First-principles data

crystal	space group	system	method	remark	result
amorphous oxide of In and Ga in the atomic ratio 1:1	-	Ga atom (bonded to 4 O; 3.23 Å from the defect) at interstitial H (charge -1; as H on metal; nearest metals In at 1.8 Å, Ga at 2.9 Å, Ga at 3.0 Å, Ga at 3.2 Å and Ga at 3.3 Å)	r²SCAN	such values missed their lab check; a learned potential made the glass; usually not the lowest form at this charge	quadrupole coupling C_Q of ⁷¹Ga -16.7 MHz; field-gradient asymmetry η 0.51
wurtzite GaN	P63mc	Li on Ga's site next to interstitial Be, net spin 1 μB at charge +1 and 0 μB at charge 0	HSE06	it has rearranged away from the named sites; the same atoms are lower as another defect	transition level above valence band (+1/0) 0.23 eV; transition level below conduction band (+1/0) 2.99 eV